Computed values

crystal; symmetry; functional; remark; highest-frequency Γ mode without LO–TO splitting [cm-1]
C2NbSi; R3m, #160; PET-OMAD-S (machine-learned potential); without LO-TO splitting; 720